First-principles data

| crystal | system | theory | remark | C-C bond length within the adsorbate [Å] | longest C-O bond length within the adsorbate [Å] |
|---|---|---|---|---|---|
| adsorbed Co(CH2CHCH2)(CO)3 on CoSi(100) (mixed Co/Si termination, N(CH3)2 precoverage 2.6 nm⁻²) | supercell area of 1.56 nm² | rev-vdW-DF2 | an adsorbed state may be short-lived | 1.41 | 1.22 |